Simulation summary

trigonal Nb4Pb2Sr2BaO15 (space group P3m1) was studied in HSE06, where its calculated band gap equals 4.20 eV. A thin (10-10)-oriented layer of AuIr2Y3Mg3 (around 13 Å in thickness, indices relative to the ordered structure's axes) was studied in HSE06, where its work function equals 2.91 eV. Sr2NiPt5Ga8 (space group Cm) (middle pair) was studied in r2SCAN (remark: doubtful: the reference from which the result counts may be unsound), where its interaction energy of the pair (negative for attraction) equals -0.277 eV. Within SCAN+rVV10, RuRh3Al4 (space group Pmmm) is found to have a density of states within about 0.4 eV of the Fermi level of 0.172 states/eV per atom. A (10-10)-oriented surface of hexagonal Bi2Ca3Sb (space group P6_3/mcm) (thickness t = 14.3 Å) was studied in r2SCAN (remark: doubtful), where its surface energy equals 0.57 J/m². A (100)-oriented surface of tetragonal CoIr2Mo (space group I4/mmm) (thickness t = 3.8 Å) was studied in PBEsol, where its net magnetic moment equals 0.11 μB per atom. Within HSE06, a (100)-oriented surface of tetragonal AlGaBaTe4 (space group P4/nbm) (thickness t = 12.6 Å) is found to have an electron affinity of 3.75 eV. Within HSE06, ω-Ti is found to have a density of states within about 0.4 eV of the Fermi level of 0.639 states/eV per atom.